Relaxed structures from a DFT study of these cases:
- tetrakis(dimethylamido)hafnium adsorbed on a full inhibitor layer of butanethiol (bound by BuSH → C4H9S* + ½ H2; 5.9 per nm²) on bare Cu(100)
- the reaction [C4H9S]* + Hf(NMe2)4 → NMe2* + [C4H9S]Hf(NMe2)3* (Hf(NMe2)4 = tetrakis(dimethylamido)hafnium) at a full inhibitor layer of butanethiol (bound by BuSH → C4H9S* + ½ H2; 5.9 per nm²) on bare Cu(100)
- the reaction Hf(NMe2)4 → Hf(NMe2)3* + NMe2* (Hf(NMe2)4 = tetrakis(dimethylamido)hafnium) at a full inhibitor layer of butanethiol (bound by BuSH → C4H9S* + ½ H2; 5.9 per nm²) on bare Cu(100)
- the reaction Hf(NMe2)4 → C8H23HfN4* + H* (by C-H scission; Hf(NMe2)4 = tetrakis(dimethylamido)hafnium) at a full inhibitor layer of butanethiol (bound by BuSH → C4H9S* + ½ H2; 5.9 per nm²) on bare Cu(100)
- tetrakis(dimethylamido)hafnium adsorbed on a full inhibitor layer of butanethiol (bound by BuSH → C4H9S* + ½ H2; 5.9 per nm²), less one molecule per cell, on bare Cu(100)
- the reaction Hf(NMe2)4 → C8H23HfN4* + H* (by C-H scission; Hf(NMe2)4 = tetrakis(dimethylamido)hafnium) at a full inhibitor layer of butanethiol (bound by BuSH → C4H9S* + ½ H2; 5.9 per nm²), less one molecule per cell, on bare Cu(100)
- the reaction [C4H9S]* + Hf(NMe2)4 → NMe2* + [C4H9S]Hf(NMe2)3 (Hf(NMe2)4 = tetrakis(dimethylamido)hafnium) at a full inhibitor layer of butanethiol (bound by BuSH → C4H9S* + ½ H2; 5.9 per nm²), less one molecule per cell, on bare Cu(100)
- the reaction Hf(NMe2)4 → Hf(NMe2)3* + NMe2* (Hf(NMe2)4 = tetrakis(dimethylamido)hafnium) at a full inhibitor layer of butanethiol (bound by BuSH → C4H9S* + ½ H2; 5.9 per nm²), less one molecule per cell, on bare Cu(100)

They can include metastable forms and reference structures, such as a clean host or a free molecule. Learned potentials proposed many of the starting structures, and made any amorphous part.

A slab (C32Cu64H78HfN4S6), relaxed in r2SCAN+rVV10 with the first 32 atoms held:
185
Lattice="10.07 0 0 0 10.07 0 0 0 32.5" pbc="T T F"
Cu 1.259 1.259 6
Cu 3.776 1.259 6
Cu 6.294 1.259 6
Cu 8.811 1.259 6
Cu 1.259 3.776 6
Cu 3.776 3.776 6
Cu 6.294 3.776 6
Cu 8.811 3.776 6
Cu 1.259 6.294 6
Cu 3.776 6.294 6
Cu 6.294 6.294 6
Cu 8.811 6.294 6
Cu 1.259 8.811 6
Cu 3.776 8.811 6
Cu 6.294 8.811 6
Cu 8.811 8.811 6
Cu 0 0 7.78
Cu 2.518 0 7.78
Cu 5.035 0 7.78
Cu 7.552 0 7.78
Cu 0 2.518 7.78
Cu 2.518 2.518 7.78
Cu 5.035 2.518 7.78
Cu 7.552 2.518 7.78
Cu 0 5.035 7.78
Cu 2.518 5.035 7.78
Cu 5.035 5.035 7.78
Cu 7.552 5.035 7.78
Cu 0 7.552 7.78
Cu 2.518 7.552 7.78
Cu 5.035 7.552 7.78
Cu 7.552 7.552 7.78
Cu 6.305 6.283 9.549
Cu 6.305 1.248 9.552
Cu 1.236 1.261 9.573
Cu 3.788 1.265 9.556
Cu 8.816 1.259 9.59
Cu 1.259 3.784 9.559
Cu 3.774 3.796 9.602
Cu 6.311 3.777 9.588
Cu 8.788 3.755 9.573
Cu 1.237 6.295 9.576
Cu 3.786 6.301 9.557
Cu 8.819 6.293 9.589
Cu 1.261 8.817 9.558
Cu 3.773 8.83 9.602
Cu 6.311 8.814 9.587
Cu 8.788 8.791 9.57
Cu 2.556 2.596 11.321
Cu 4.993 2.567 11.347
Cu 0.013 5.022 11.317
Cu 2.556 7.63 11.328
Cu 4.991 7.605 11.344
Cu 0.014 10.058 11.31
Cu 2.545 0 11.395
Cu 0.063 2.477 11.428
Cu 7.553 2.491 11.386
Cu 2.545 5.035 11.4
Cu 4.982 4.985 11.359
Cu 7.556 5.016 11.431
Cu 0.065 7.511 11.427
Cu 7.555 7.527 11.379
Cu 4.981 10.021 11.361
Cu 7.554 10.052 11.436
S 6.171 1.25 12.786
S 6.174 6.29 12.771
S 8.992 3.797 12.895
S 8.995 8.836 12.887
S 1.813 1.381 13.034
S 1.825 6.415 13.049
H 3.924 1.774 14.12
H 3.936 6.803 14.14
H 0.816 4.202 14.271
H 0.814 9.259 14.265
C 2.889 1.873 14.456
C 9.822 4.153 14.507
C 2.901 6.903 14.474
C 9.82 9.203 14.499
C 6.586 1.252 14.584
H 7.652 1.482 14.614
H 2.696 2.935 14.634
C 6.596 6.283 14.564
H 7.664 6.502 14.594
H 6.768 4.159 14.723
H 2.708 7.965 14.651
H 9.49 0.133 14.79
H 9.502 5.157 14.797
H 6.777 9.2 14.757
H 6.04 2.087 15.029
H 6.059 7.12 15.017
H 5.201 4.779 15.217
H 9.86 7.2 15.233
H 9.85 2.154 15.262
C 6.28 4.977 15.262
H 5.208 9.809 15.256
C 6.284 10.017 15.294
H 2.883 5.031 15.524
H 2.873 10.069 15.501
C 9.541 3.148 15.6
C 9.541 8.188 15.582
C 2.62 1.047 15.7
C 2.626 6.079 15.719
H 8.468 3.098 15.803
H 8.468 8.127 15.777
H 1.551 1.063 15.937
H 1.556 6.093 15.947
H 4.48 1.549 16.64
C 6.764 -0.001 16.747
H 1.289 3.508 16.688
C 6.748 5.022 16.717
H 7.837 5.154 16.742
H 4.478 6.583 16.674
H 1.278 8.557 16.688
H 7.85 0.154 16.76
C 3.418 1.546 16.898
C 0.213 3.517 16.881
C 3.414 6.583 16.923
C 0.2 8.535 16.876
H 3.155 2.592 17.093
H 6.809 2.892 17.122
H 3.152 7.631 17.11
H 6.856 7.935 17.125
H 6.335 0.876 17.241
H 10.038 4.55 17.152
H 6.333 5.911 17.2
H 10.001 9.553 17.182
H 5.265 3.652 17.49
C 6.347 3.796 17.522
H 5.323 8.676 17.568
C 6.404 8.831 17.553
H 0.099 6.534 17.685
H 0.085 1.557 17.799
C 9.949 2.601 18.048
H 3.411 4.713 18.026
C 9.948 7.558 17.994
H 3.437 9.74 17.984
C 3.191 0.72 18.156
C 3.18 5.768 18.189
H 8.891 2.672 18.312
H 8.89 7.593 18.262
H 2.146 0.761 18.47
H 2.139 5.83 18.514
H 6.642 3.887 18.569
H 6.745 8.91 18.588
H 0.464 2.854 18.936
H 0.458 7.754 18.899
H 3.806 1.072 18.988
H 3.808 6.12 19.012
H 8.607 5.196 19.123
H 6.474 6.438 19.381
H 9.17 9.797 19.615
H 7.697 0.697 19.721
H 2.428 8.379 20.099
C 8.732 5.263 20.214
C 8.588 0.374 20.285
H 9.807 5.275 20.417
H 9.192 1.274 20.477
C 6.67 6.445 20.464
H 8.317 4.336 20.643
H 1.35 9.687 20.613
N 8.088 6.44 20.756
H 6.166 5.56 20.889
H 6.189 7.335 20.88
C 1.888 8.803 20.962
H 2.194 6.129 21.242
N 8.237 9.755 21.51
N 0.982 7.845 21.553
H 2.651 9.14 21.682
Hf 9.025 7.901 21.826
H 6.479 0.801 21.883
C 1.689 6.681 22.051
C 7.424 0.515 22.371
H 1 5.986 22.544
H 7.94 1.451 22.64
H 2.457 6.956 22.789
H 7.178 10.056 23.294
H 7.302 5.808 23.517
N 8.619 7.415 23.751
C 7.813 6.355 24.311
H 9.922 8.966 24.327
C 9.306 8.179 24.775
H 8.422 5.636 24.881
H 7.053 6.749 25.002
H 9.97 7.548 25.385
H 8.598 8.669 25.461

A slab (C32Cu64H78HfN4S6), relaxed in r2SCAN+rVV10 with the first 32 atoms held:
185
Lattice="10.07 0 0 0 10.07 0 0 0 32.5" pbc="T T F"
Cu 1.259 1.259 6
Cu 3.776 1.259 6
Cu 6.294 1.259 6
Cu 8.811 1.259 6
Cu 1.259 3.776 6
Cu 3.776 3.776 6
Cu 6.294 3.776 6
Cu 8.811 3.776 6
Cu 1.259 6.294 6
Cu 3.776 6.294 6
Cu 6.294 6.294 6
Cu 8.811 6.294 6
Cu 1.259 8.811 6
Cu 3.776 8.811 6
Cu 6.294 8.811 6
Cu 8.811 8.811 6
Cu 0 0 7.78
Cu 2.518 0 7.78
Cu 5.035 0 7.78
Cu 7.552 0 7.78
Cu 0 2.518 7.78
Cu 2.518 2.518 7.78
Cu 5.035 2.518 7.78
Cu 7.552 2.518 7.78
Cu 0 5.035 7.78
Cu 2.518 5.035 7.78
Cu 5.035 5.035 7.78
Cu 7.552 5.035 7.78
Cu 0 7.552 7.78
Cu 2.518 7.552 7.78
Cu 5.035 7.552 7.78
Cu 7.552 7.552 7.78
Cu 6.306 1.248 9.554
Cu 1.234 1.26 9.573
Cu 3.789 1.266 9.551
Cu 8.817 1.261 9.596
Cu 1.255 3.782 9.557
Cu 3.776 3.797 9.597
Cu 6.313 3.779 9.588
Cu 8.789 3.752 9.577
Cu 1.234 6.294 9.574
Cu 3.789 6.301 9.551
Cu 6.306 6.283 9.552
Cu 8.819 6.295 9.596
Cu 1.256 8.816 9.556
Cu 3.776 8.833 9.597
Cu 6.313 8.816 9.588
Cu 8.789 8.787 9.576
Cu 2.56 2.593 11.305
Cu 4.992 2.572 11.345
Cu 0.01 5.018 11.313
Cu 2.56 7.627 11.306
Cu 4.991 7.609 11.342
Cu 0.011 10.055 11.307
Cu 7.555 2.491 11.389
Cu 2.544 5.031 11.39
Cu 4.978 4.989 11.357
Cu 7.549 5.017 11.44
Cu 7.557 7.527 11.385
Cu 4.978 10.026 11.359
Cu 2.544 10.066 11.389
Cu 7.547 10.054 11.443
Cu 0.074 2.475 11.456
Cu 0.076 7.509 11.458
S 6.157 1.259 12.788
S 6.16 6.295 12.776
S 8.977 3.808 12.895
S 8.977 8.849 12.886
S 1.79 1.387 13.014
S 1.791 6.42 13.017
H 3.869 1.912 14.104
H 3.867 6.967 14.105
H 0.752 4.334 14.296
H 0.732 9.412 14.298
C 2.83 1.945 14.439
C 2.827 6.988 14.441
C 9.761 4.212 14.519
C 9.743 9.265 14.514
C 6.545 1.284 14.591
H 7.605 1.543 14.635
H 2.569 2.993 14.615
C 6.555 6.309 14.576
H 7.618 6.551 14.618
H 2.554 8.033 14.617
H 9.329 0.162 14.811
H 6.773 4.19 14.754
H 9.372 5.191 14.81
H 6.779 9.237 14.773
H 5.974 2.109 15.023
H 5.996 7.139 15.014
H 5.187 4.777 15.224
H 9.909 7.257 15.217
H 9.892 2.208 15.255
C 6.259 5 15.281
H 5.195 9.815 15.26
C 6.267 10.046 15.305
H 2.905 0.068 15.472
H 2.929 5.114 15.48
C 9.536 3.184 15.604
C 9.533 8.219 15.582
C 2.612 1.104 15.681
C 2.62 6.146 15.686
H 8.468 3.08 15.81
H 8.466 8.089 15.78
H 1.547 1.074 15.934
H 1.555 6.101 15.935
H 4.462 1.683 16.592
H 4.459 6.763 16.592
H 1.267 3.63 16.688
C 6.71 5.063 16.742
H 1.245 8.685 16.691
C 6.737 0.038 16.76
H 7.816 0.236 16.777
H 7.789 5.256 16.777
C 3.406 1.63 16.87
C 0.192 3.577 16.886
C 3.405 6.689 16.874
C 0.172 8.589 16.881
H 3.1 2.661 17.08
H 6.883 2.936 17.135
H 3.08 7.715 17.081
H 6.901 7.974 17.118
H 9.961 4.592 17.169
H 6.24 5.925 17.225
H 9.907 9.582 17.206
H 6.271 0.894 17.258
H 5.305 3.61 17.516
C 6.377 3.813 17.541
H 5.352 8.661 17.587
C 6.427 8.852 17.558
H 0.207 6.574 17.657
H 0.181 1.606 17.787
H 3.565 4.812 17.948
H 3.551 9.821 17.939
C 9.987 2.634 18.046
C 9.989 7.575 17.984
C 3.244 0.783 18.124
C 3.268 5.846 18.134
H 8.928 2.642 18.317
H 8.932 7.537 18.258
H 2.202 0.759 18.45
H 2.236 5.833 18.493
H 6.674 3.915 18.587
H 6.778 8.934 18.589
H 0.491 2.911 18.934
H 3.898 6.229 18.942
H 0.489 7.794 18.891
H 3.847 1.164 18.952
H 8.688 5.222 19.169
H 6.596 6.509 19.416
H 9.15 9.736 19.608
H 7.7 0.653 19.821
H 2.508 8.421 20.012
C 8.635 0.335 20.309
C 8.81 5.277 20.262
H 9.26 1.233 20.426
H 9.884 5.263 20.469
C 6.778 6.517 20.502
H 1.405 9.701 20.54
H 8.373 4.356 20.681
N 8.192 6.465 20.81
H 6.237 5.655 20.925
H 6.324 7.427 20.906
C 1.983 8.841 20.886
H 2.377 6.18 21.195
N 1.127 7.865 21.521
H 2.756 9.216 21.575
N 8.389 9.749 21.577
Hf 9.183 7.898 21.872
C 1.881 6.728 22.011
H 6.664 0.795 22.08
C 7.654 0.533 22.484
H 1.227 6.022 22.534
H 8.185 1.48 22.669
H 2.664 7.034 22.722
H 7.507 0.034 23.443
H 7.365 5.98 23.634
N 8.872 7.422 23.818
H 0.332 8.769 24.342
C 7.976 6.451 24.406
C 9.716 8.056 24.812
H 8.525 5.657 24.935
H 7.301 6.917 25.139
H 0.257 7.323 25.36
H 9.123 8.61 25.556

A slab (C24Cu64H54S6), relaxed in r2SCAN+rVV10 with the first 32 atoms held:
148
Lattice="10.07 0 0 0 10.07 0 0 0 27.5" pbc="T T F"
Cu 1.259 1.259 6
Cu 3.776 1.259 6
Cu 6.294 1.259 6
Cu 8.811 1.259 6
Cu 1.259 3.776 6
Cu 3.776 3.776 6
Cu 6.294 3.776 6
Cu 8.811 3.776 6
Cu 1.259 6.294 6
Cu 3.776 6.294 6
Cu 6.294 6.294 6
Cu 8.811 6.294 6
Cu 1.259 8.811 6
Cu 3.776 8.811 6
Cu 6.294 8.811 6
Cu 8.811 8.811 6
Cu 0 0 7.78
Cu 2.518 0 7.78
Cu 5.035 0 7.78
Cu 7.552 0 7.78
Cu 0 2.518 7.78
Cu 2.518 2.518 7.78
Cu 5.035 2.518 7.78
Cu 7.552 2.518 7.78
Cu 0 5.035 7.78
Cu 2.518 5.035 7.78
Cu 5.035 5.035 7.78
Cu 7.552 5.035 7.78
Cu 0 7.552 7.78
Cu 2.518 7.552 7.78
Cu 5.035 7.552 7.78
Cu 7.552 7.552 7.78
Cu 1.233 1.226 9.549
Cu 3.761 1.261 9.538
Cu 3.786 6.305 9.55
Cu 6.33 6.314 9.53
Cu 8.784 1.241 9.583
Cu 6.302 1.254 9.552
Cu 1.262 3.781 9.55
Cu 3.785 3.785 9.587
Cu 6.317 3.779 9.556
Cu 8.812 3.787 9.639
Cu 1.253 6.299 9.554
Cu 8.816 6.313 9.59
Cu 1.233 8.804 9.59
Cu 3.778 8.809 9.611
Cu 6.31 8.809 9.557
Cu 8.798 8.797 9.585
Cu 2.543 2.534 11.313
Cu 10.039 2.525 11.339
Cu 4.961 2.609 11.338
Cu 5.057 5.038 11.303
Cu 5.054 7.612 11.349
Cu 4.962 10.056 11.319
Cu 7.58 2.562 11.388
Cu 2.629 4.954 11.363
Cu 7.616 5.037 11.394
Cu 10.067 4.982 11.375
Cu 10.065 7.536 11.429
Cu 2.588 7.591 11.353
Cu 2.523 10.034 11.359
Cu 7.486 10.034 11.41
Cu 10.019 10.052 11.411
S 6.114 1.322 12.741
S 1.393 6.235 12.716
S 6.265 6.303 12.705
S 1.313 1.418 12.813
S 8.691 8.746 12.811
H 5.128 3.986 14.124
H 1.482 3.255 14.303
H 8.782 0.493 14.361
C 5.729 6.003 14.439
C 9.098 9.518 14.431
H 4.024 9.88 14.394
C 5.698 1.147 14.532
C 1.102 2.244 14.463
H 4.716 6.405 14.513
C 1.325 6.472 14.54
H 5.57 9.067 14.486
H 0.114 9.51 14.536
H 0.022 2.306 14.62
H 6.797 4.153 14.64
H 9.296 6.101 14.731
H 1.246 7.551 14.701
H 5.044 1.99 14.756
C 5.784 4.536 14.81
H 0.207 4.671 14.877
H 2.284 6.133 14.934
C 5.004 9.916 14.885
H 6.631 1.269 15.092
H 6.391 6.603 15.074
C 0.163 5.726 15.159
H 7.342 8.835 15.463
H 1.656 0.485 15.587
C 1.793 1.572 15.631
H 2.872 1.745 15.563
H 8.717 7.769 15.613
C 8.426 8.822 15.602
H 3.241 4.141 15.856
C 5.356 4.262 16.253
H 5.468 3.143 16.389
H 3.237 8.368 16.382
C 4.856 9.815 16.402
C 3.91 4.603 16.588
H 3.743 5.68 16.571
H 4.842 7.663 16.609
C 0.159 5.845 16.678
H 4.268 0.595 16.763
H 8.422 0.438 16.949
H 6.026 4.839 16.942
H 8.095 5.703 16.95
C 4.209 8.517 16.863
C 8.78 9.472 16.935
H 5.844 9.923 16.865
H 0.175 1.882 17.01
C 1.248 2.095 16.959
H 1.338 3.187 16.985
H 8.927 4.139 16.972
H 0.204 6.9 16.97
H 9.872 9.528 17.031
H 1.068 5.385 17.081
C 9 5.187 17.286
H 3.634 4.238 17.579
Cu 6.555 3.241 17.741
H 4.055 8.509 17.945
H 7.125 8.602 18.043
H 1.913 0.401 18.138
C 8.207 8.737 18.139
C 1.937 1.494 18.175
H 2.987 1.797 18.234
H 8.649 7.746 18.251
H 9.007 5.202 18.377
H 1.445 1.804 19.098
H 8.389 9.3 19.055
H 5.962 0.487 19.248
S 7.624 2.262 19.238
H 4.718 2.602 19.835
C 6.332 1.198 19.992
H 3.693 0.419 20.427
C 5.175 1.967 20.608
H 6.846 0.617 20.763
C 4.109 1.06 21.214
H 2.522 2.536 21.181
H 5.562 2.654 21.368
H 4.577 0.386 21.941
C 2.991 1.846 21.886
H 2.211 1.19 22.276
H 3.378 2.439 22.717

A slab (C32Cu64H78HfN4S6), relaxed in r2SCAN+rVV10 with the first 32 atoms held:
185
Lattice="10.07 0 0 0 10.07 0 0 0 32.5" pbc="T T F"
Cu 1.259 1.259 6
Cu 3.776 1.259 6
Cu 6.294 1.259 6
Cu 8.811 1.259 6
Cu 1.259 3.776 6
Cu 3.776 3.776 6
Cu 6.294 3.776 6
Cu 8.811 3.776 6
Cu 1.259 6.294 6
Cu 3.776 6.294 6
Cu 6.294 6.294 6
Cu 8.811 6.294 6
Cu 1.259 8.811 6
Cu 3.776 8.811 6
Cu 6.294 8.811 6
Cu 8.811 8.811 6
Cu 0 0 7.78
Cu 2.518 0 7.78
Cu 5.035 0 7.78
Cu 7.552 0 7.78
Cu 0 2.518 7.78
Cu 2.518 2.518 7.78
Cu 5.035 2.518 7.78
Cu 7.552 2.518 7.78
Cu 0 5.035 7.78
Cu 2.518 5.035 7.78
Cu 5.035 5.035 7.78
Cu 7.552 5.035 7.78
Cu 0 7.552 7.78
Cu 2.518 7.552 7.78
Cu 5.035 7.552 7.78
Cu 7.552 7.552 7.78
Cu 1.235 1.223 9.543
Cu 3.766 1.261 9.537
Cu 1.261 3.782 9.545
Cu 6.328 6.317 9.527
Cu 8.78 1.241 9.578
Cu 6.302 1.257 9.556
Cu 3.791 3.786 9.587
Cu 6.315 3.779 9.558
Cu 8.811 3.787 9.634
Cu 1.25 6.298 9.559
Cu 3.785 6.307 9.551
Cu 8.82 6.314 9.592
Cu 1.234 8.797 9.59
Cu 3.779 8.808 9.615
Cu 6.31 8.813 9.563
Cu 8.793 8.793 9.585
Cu 2.545 2.532 11.296
Cu 10.036 2.516 11.325
Cu 5.059 5.042 11.307
Cu 2.52 10.033 11.349
Cu 4.967 10.068 11.322
Cu 4.961 2.612 11.353
Cu 7.582 2.567 11.389
Cu 2.629 4.957 11.355
Cu 7.615 5.042 11.385
Cu 10.062 4.974 11.377
Cu 10.068 7.533 11.447
Cu 2.575 7.583 11.362
Cu 5.044 7.619 11.353
Cu 7.492 10.045 11.42
Cu 10.023 10.046 11.383
S 1.39 6.195 12.737
S 6.282 6.322 12.687
S 6.125 1.328 12.762
S 1.316 1.468 12.819
S 8.698 8.747 12.824
H 1.542 3.395 14.206
H 5.708 3.877 14.191
H 9.035 0.558 14.258
H 3.976 9.974 14.259
C 1.124 2.407 14.411
C 5.801 5.985 14.429
H 5.433 9.012 14.355
H 0.25 9.439 14.448
C 9.237 9.56 14.378
H 4.721 6.14 14.481
C 5.75 1.065 14.557
H 0.045 2.514 14.56
C 1.453 6.349 14.575
H 7.275 4.46 14.711
H 9.394 6.31 14.827
H 1.597 7.414 14.77
C 4.93 9.882 14.794
H 5.206 1.951 14.889
C 6.197 4.589 14.865
H 2.348 5.815 14.904
H 6.295 6.751 15.039
H 6.71 1.038 15.08
H 0.089 4.758 15.053
C 0.208 5.825 15.259
H 2.874 1.791 15.484
H 7.467 9.087 15.514
H 1.522 0.69 15.635
C 1.786 1.751 15.602
C 8.554 9.025 15.623
H 8.786 7.966 15.75
H 3.772 3.773 15.865
H 3.957 7.623 16.125
H 2.683 8.841 16.11
C 5.833 4.284 16.316
C 4.676 9.661 16.285
H 6.217 3.289 16.571
C 4.339 4.348 16.603
H 3.97 5.376 16.581
C 3.645 8.576 16.557
H 4.338 0.533 16.733
H 8.664 0.772 16.779
C 0.268 6.05 16.768
H 5.621 9.408 16.781
C 1.37 2.418 16.91
H 1.629 3.481 16.872
H 0.034 9.848 16.861
C 9.009 9.803 16.855
H 0.28 2.372 17.006
H 6.35 4.979 16.986
H 0.402 7.12 16.973
H 8.204 6.071 17.129
H 1.161 5.559 17.172
H 8.93 4.471 17.251
C 9.092 5.53 17.47
H 4.109 3.956 17.597
H 3.486 8.424 17.628
C 2.021 1.779 18.126
H 3.108 1.858 18.067
H 1.772 0.716 18.198
H 7.444 9.113 18.177
C 8.531 9.195 18.161
H 8.935 8.19 18.295
H 5.867 1.087 18.45
H 9.147 5.633 18.558
H 5.354 7.862 18.969
H 8.84 9.801 19.017
H 1.703 2.261 19.054
H 6.965 7.189 19.28
C 6.109 1.234 19.504
S 7.41 2.545 19.495
H 3.374 6.482 19.581
Cu 6.358 4.39 19.655
C 5.942 7.224 19.654
N 5.392 5.902 19.752
H 6.596 0.324 19.861
H 4.105 0.771 20.002
H 4.443 2.493 20.018
H 0.957 5.159 19.973
C 4.853 1.516 20.305
H 3.642 4.905 20.336
C 4.044 5.919 20.255
H 9.426 7.028 20.466
H 5.959 7.76 20.628
H 0.817 3.67 20.922
C 0.679 4.754 20.957
H 8.479 0.424 21.321
N 9.378 5.085 21.3
H 3.956 6.393 21.251
C 9.19 6.518 21.411
Hf 8.006 3.661 21.746
H 1.389 5.166 21.691
H 8.156 6.759 21.664
H 0.105 0.43 21.83
C 5.018 1.448 21.814
H 5.398 0.459 22.092
C 9.149 0.68 22.142
H 5.767 2.178 22.145
H 2.925 1.046 22.215
H 9.842 6.949 22.185
H 3.365 2.752 22.316
H 6.113 5.95 22.263
C 3.709 1.738 22.536
N 9.02 2.077 22.481
H 8.903 0.033 22.998
C 6.018 5.462 23.237
N 6.799 4.239 23.278
H 0.869 2.283 23.365
H 4.949 5.252 23.385
H 3.813 1.646 23.619
C 9.877 2.454 23.592
H 9.763 3.52 23.83
H 6.328 6.169 24.021
H 9.633 1.89 24.504
H 7.155 2.592 24.532
C 6.586 3.523 24.519
H 5.523 3.272 24.653
H 6.887 4.123 25.391

A slab (C22Cu64H51NS5), relaxed in r2SCAN+rVV10 with the first 32 atoms held:
143
Lattice="10.07 0 0 0 10.07 0 0 0 32.5" pbc="T T F"
Cu 1.259 1.259 6
Cu 3.776 1.259 6
Cu 6.294 1.259 6
Cu 8.811 1.259 6
Cu 1.259 3.776 6
Cu 3.776 3.776 6
Cu 6.294 3.776 6
Cu 8.811 3.776 6
Cu 1.259 6.294 6
Cu 3.776 6.294 6
Cu 6.294 6.294 6
Cu 8.811 6.294 6
Cu 1.259 8.811 6
Cu 3.776 8.811 6
Cu 6.294 8.811 6
Cu 8.811 8.811 6
Cu 0 0 7.78
Cu 2.518 0 7.78
Cu 5.035 0 7.78
Cu 7.552 0 7.78
Cu 0 2.518 7.78
Cu 2.518 2.518 7.78
Cu 5.035 2.518 7.78
Cu 7.552 2.518 7.78
Cu 0 5.035 7.78
Cu 2.518 5.035 7.78
Cu 5.035 5.035 7.78
Cu 7.552 5.035 7.78
Cu 0 7.552 7.78
Cu 2.518 7.552 7.78
Cu 5.035 7.552 7.78
Cu 7.552 7.552 7.78
Cu 3.759 1.26 9.537
Cu 6.304 1.251 9.548
Cu 6.329 6.312 9.532
Cu 1.233 1.229 9.552
Cu 8.787 1.242 9.584
Cu 1.261 3.781 9.551
Cu 3.782 3.785 9.586
Cu 6.317 3.779 9.554
Cu 8.812 3.787 9.639
Cu 1.254 6.301 9.553
Cu 3.784 6.305 9.551
Cu 8.812 6.313 9.59
Cu 1.234 8.807 9.59
Cu 3.777 8.805 9.611
Cu 6.309 8.805 9.556
Cu 8.797 8.797 9.585
Cu 2.547 2.537 11.318
Cu 10.041 2.529 11.346
Cu 4.965 2.604 11.326
Cu 5.052 5.034 11.3
Cu 4.96 10.049 11.312
Cu 7.582 2.56 11.385
Cu 2.623 4.958 11.362
Cu 7.612 5.036 11.399
Cu 10.064 4.988 11.369
Cu 10.06 7.543 11.423
Cu 2.589 7.595 11.358
Cu 5.058 7.604 11.353
Cu 2.519 10.039 11.358
Cu 7.489 10.024 11.406
Cu 10.021 10.055 11.413
S 6.118 1.312 12.722
S 1.377 6.241 12.711
S 6.252 6.284 12.725
S 1.317 1.435 12.828
S 8.695 8.757 12.826
H 4.951 4.005 14.095
H 1.441 3.277 14.323
H 8.771 0.524 14.353
C 5.682 5.971 14.448
C 9.096 9.554 14.438
H 4.047 9.815 14.351
C 5.674 1.137 14.501
C 1.108 2.25 14.484
H 4.695 6.434 14.52
C 1.216 6.459 14.53
H 5.617 9.054 14.472
H 0.113 9.556 14.545
H 6.627 4.051 14.611
H 9.176 6.126 14.635
H 4.984 1.958 14.694
H 0.03 2.265 14.669
H 0.048 4.669 14.747
H 1.131 7.536 14.699
C 5.642 4.496 14.792
C 5.019 9.888 14.856
H 2.151 6.113 14.972
H 6.587 1.302 15.083
C 0.019 5.71 15.076
H 6.37 6.521 15.1
H 2.925 1.826 15.535
H 7.342 8.896 15.489
H 1.766 0.513 15.589
C 1.857 1.605 15.633
H 8.697 7.805 15.61
C 8.427 8.862 15.613
H 3.076 4.314 15.88
C 5.197 4.215 16.231
H 5.177 3.087 16.315
H 3.318 8.266 16.336
C 4.854 9.8 16.372
C 3.804 4.707 16.594
H 3.748 5.795 16.577
C 10.038 5.767 16.598
H 4.951 7.658 16.627
H 4.218 0.553 16.708
H 8.651 4.111 16.791
H 7.893 5.708 16.779
C 4.265 8.48 16.842
H 5.938 4.672 16.943
H 0.049 6.806 16.934
H 5.823 9.97 16.854
H 8.474 0.458 16.989
C 1.325 2.106 16.975
H 1.324 3.2 16.977
H 0.843 5.253 17.011
C 8.807 9.484 16.954
H 9.901 9.494 17.048
H 0.277 1.806 17.067
C 8.759 5.146 17.137
H 3.514 4.372 17.592
Cu 6.237 3.029 17.681
H 4.08 8.484 17.918
H 7.108 8.745 18.083
C 8.199 8.742 18.137
H 2.147 0.502 18.185
C 2.111 1.595 18.174
H 3.144 1.956 18.158
H 8.726 5.138 18.228
H 8.527 7.702 18.169
N 6.986 1.898 18.862
H 8.905 2.75 18.861
H 1.66 1.923 19.112
H 8.476 9.212 19.081
H 5.199 0.849 19.219
C 8.223 2.225 19.533
C 6.103 1.166 19.747
H 8.735 1.307 19.869
H 6.6 0.258 20.124
H 8.091 2.854 20.432
H 5.785 1.741 20.635

A molecule (C10H27HfN3S), relaxed in r2SCAN+rVV10:
42
C10H27HfN3S
C -4.313 2.18 -0.232
C -3.013 1.408 -0.408
C -3.008 0.552 -1.664
C -1.738 -0.266 -1.849
S -0.249 0.771 -2.188
H -5.168 1.504 -0.16
H -4.296 2.792 0.672
H -4.489 2.845 -1.08
H -2.837 0.764 0.462
H -2.169 2.101 -0.451
H -3.856 -0.145 -1.632
H -3.154 1.185 -2.545
H -1.84 -0.953 -2.69
H -1.582 -0.89 -0.953
Hf 0.919 -0.158 -0.253
C 3.69 0.174 -1.194
N 2.774 0.635 -0.165
C 3.419 1.507 0.788
H 4.543 -0.374 -0.765
H 3.183 -0.501 -1.893
H 4.091 1.01 -1.783
H 3.818 2.41 0.303
H 4.263 1.007 1.285
H 2.714 1.821 1.559
C -0.49 -0.491 2.559
N 0.013 0.333 1.484
C -0.172 1.748 1.746
H -0.324 -1.547 2.339
H -1.569 -0.341 2.711
H 0.006 -0.259 3.513
H -1.232 1.999 1.898
H 0.378 2.069 2.643
H 0.185 2.351 0.903
C 2.054 -2.788 0.554
N 1.082 -2.177 -0.334
C 0.473 -3.15 -1.214
H 2.523 -2.035 1.196
H 1.587 -3.536 1.21
H 2.856 -3.294 -0.005
H -0.22 -2.669 -1.905
H 1.229 -3.677 -1.815
H -0.082 -3.914 -0.65
